{"compound": "CsRu2P2", "space_group": "I4/mmm", "method": "r2SCAN", "magnetic moment per atom [μB per atom]": 0.00}
{"compound": "Co2Ta5B12", "space_group": "Immm", "method": "r2SCAN", "magnetic moment per atom [μB per atom]": 0.00}
{"compound": "Er5C2N2", "space_group": "R-3m", "method": "r2SCAN", "remark": "4f moments left out", "magnetic moment per atom [μB per atom]": 0.00}
{"compound": "Ta3LiN4", "space_group": "Pnnm", "method": "r2SCAN", "magnetic moment per atom [μB per atom]": 0.00}
{"compound": "Al3CuO6", "space_group": "R3", "method": "PBE", "magnetic moment per atom [μB per atom]": 0.00}
{"compound": "Pt2YSi2", "space_group": "I4/mmm", "method": "r2SCAN", "magnetic moment per atom [μB per atom]": 0.00}
{"compound": "RbCsTe3", "space_group": "Cmc2_1", "method": "r2SCAN+rVV10", "magnetic moment per atom [μB per atom]": 0.00}
{"compound": "Cs4C6O14", "space_group": "P1", "method": "r2SCAN", "magnetic moment per atom [μB per atom]": 0.00}
{"compound": "FeLa2O2Cl4", "space_group": "P-4m2", "method": "r2SCAN+rVV10", "magnetic moment per atom [μB per atom]": 0.00}
{"compound": "SnPbCu7", "space_group": "P4/nmm", "method": "r2SCAN", "magnetic moment per atom [μB per atom]": 0.00}
{"compound": "LiCuO2", "space_group": "C2/m", "method": "HSE06+D3", "magnetic moment per atom [μB per atom]": 0.00}
{"compound": "BaCs2S2", "space_group": "Ibam", "method": "r2SCAN+rVV10", "magnetic moment per atom [μB per atom]": 0.00}